Task: estimate the DFT-HSE06 result for double perovskite MgLa₂GeO₆ (at 15 GPa).
Answer: unit-cell parameter a 5.376 angstrom, c 12.97 angstrom, mass per unit volume 7.226 g/cm^3, ⟨dNN⟩ 1.975 angstrom, shortest center-to-vertex distance in the La coordination polyhedron 2.406 angstrom and longest center-to-vertex distance in the La coordination polyhedron 2.406 angstrom

Q: What does DFT-PBEsol give for monoclinic lead tin sulfide (Pb₃SnS₄) (C2/m)?
A: The formation enthalpy is -0.54 eV per atom.

Q: What does DFT-r2SCAN give for Fr2ZnCdI6 (P-3m1)?
A: The harmonic average of the effective mass of holes over crystal directions is 0.869 m₀.

Q: What does DFT-PBEsol give for tetragonal ordered Sr₀.₂₅Ca₀.₇₅RhSn (I4mm)?
A: The polycrystalline longitudinal elastic wave velocity vl is 3.913 km s⁻¹, the transverse wave speed cT in a polycrystalline solid is 2.148 km s⁻¹ and the Debye temperature ΘD from the average sound velocity is 249.9 K.

Q: What does SOGGA11 give for BaSr2NiO4 (C2/c) (at 5 GPa)?
A: The magnetic moment is 0.25 Bohr magnetons per atom.

Q: What does Stillinger-Weber (force field) give for rhombohedral ordered Cd₀.₂Zn₀.₈S₀.₆Te₀.₄ (R3m) (remark: without LO-TO splitting)?
A: The highest-frequency Γ mode without LO–TO splitting is 438 1/cm.

Task: estimate the DFT-PBEsol result for tetragonal intermetallic MoNiAl₂ (P4mm).
Answer: basal-plane ρλ 10.08 10⁻¹⁶ Ω m² and c-axis resistivity–mean free path product 18.39 10⁻¹⁶ Ω m²

Q: What does DFT-HSE06 give for tetragonal TaSbO₅ (P4/nmm)?
A: The computed Eg is 4.20 eV.

Q: What does DFT-PBEsol give for tetragonal intermetallic Ti₄Fe (I4/m) ((001)-plane biaxial strain: +1.6%)?
A: The lowest optical-branch frequency at the BZ center (negative for an imaginary mode) is 93.03 1/cm.

Task: estimate the DFT-HSE06 result for monoclinic ordered MgTe₀.₇₅S₀.₂₅ (Cm) (remark: without LO-TO splitting).
Answer: highest-frequency Γ mode without LO–TO splitting 309 1/cm

Q: What does DFT-PBEsol give for Mg2Zr2Cd (I4/mmm) (remark: without LO-TO splitting)?
A: The highest-frequency Γ mode without LO–TO splitting is 257 1/cm.

Q: What does DFT-PBEsol give for Zr3ScV4Ge4 (I4mm)?
A: The DOS near EF (about ±0.4 eV) is 0.637 states/eV per atom, the GH is 57.75 GPa, the aggregate Young's modulus Y (VRH) is 153.8 GPa, the elastic stiffness constant C11 is 326.4 GPa, the elastic stiffness constant C12 is 29.38 GPa and the elastic stiffness constant C13 is 90.12 GPa.

Q: What does DFT-PBEsol give for rhombohedral scandium indium yttrium nitride (Sc₂In₂YN₅) (R-3m) (remark: doubtful)?
A: The one-third of the trace of the high-frequency dielectric tensor is 10.34, the average κL at room temperature is 8.524 W/m·K, the in-plane (⊥ c) lattice thermal conductivity at room temperature is 9.522 W/m·K, the κph ∥ c at room temperature is 6.529 W/m·K, the mean phonon thermal conductivity κph at room temperature, excluding phonon-isotope scattering is 8.529 W/m·K and the orientationally averaged refractive index in the long-wavelength limit is 3.216.

Task: estimate the DFT-HSE06 result for hexagonal tantalum titanium vanadium nitride (Ta₄TiVN₆) (P-6).
Answer: DOS near EF (about ±0.4 eV) 0.134 states/eV per atom

Task: estimate the DFT-PBEsol result for rhombohedral intermetallic RhPd (R-3m).
Answer: intrinsic resistivity at 300 K 8.4 uOhm cm

Q: What does PBE0 give for tetragonal Cs₂BiOF₅ (I4mm)?
A: The computed direct band gap is 4.676 eV.